According to r2SCAN ΔSCF, an In atom (with a share of the trapped electrons; neighbours O at 2.20, 2.25, 2.41 and 2.44 Å; nearest metal Zn at 2.67 Å; 2.06 Å from the defect) at an O vacancy holding one H (charge -1; as H on metal; the missing O was bonded to 2 In, 1 Ga and 1 Zn; nearest metals In at 2.1 Å, Ga at 2.1 Å, Zn at 2.2 Å, In at 2.3 Å and Zn at 3.3 Å) in amorphous InGaZnO4 (a-InGaZnO4) (remark: not checked against measurements; a learned potential made the glass; it may ionize in a larger cell; metals trap two of the electrons, and in HSE06 such forms are almost never as stable as charge +1; without the cell's charged background, about 0.2 eV higher per unit of positive charge) has a core-level In 3d binding-energy shift (relative to its element's mean in the defect-free film) of -0.59 eV.